Crystal & Symmetry & Theory & non-SOC r2SCAN band gap [eV] \\
\hline
trigonal Rb2PbSnBi2 & P3m1 & r2SCAN & 0.24 \\
LiAuC2 & P-6m2 & r2SCAN & 1.53 \\
tetragonal Na2LiAsSe4 & I-4 & r2SCAN & 1.21 \\
monoclinic BaSrGeO4 & P21/m & r2SCAN & 4.51 \\
tetragonal CsLaNb2O7 & P4/mmm & r2SCAN & 2.08 \\
C10H21NO3 & P21 & r2SCAN & 5.55 \\
tetragonal YPS4 & I41/acd & r2SCAN & 2.56 \\
Na3BO3 & P21/c & r2SCAN & 3.73 \\